| Crystal | Space group | Case | Method | Remark | Substitution energy E_sub [eV] |
|---|---|---|---|---|---|
| Co₄Ru₃Ge₂Si₂ | P3m1 | Pt(Ru) defect (7-fold site), 1 of 9 replaced | PET-OMat-S (machine-learned potential) | - | -0.47 |
| RuAl2 | I4/mmm | Zr substituting for Ru, 1 in 9 | mBEEF | doubtful: it includes the strain energy of another functional's geometry | 3.77 |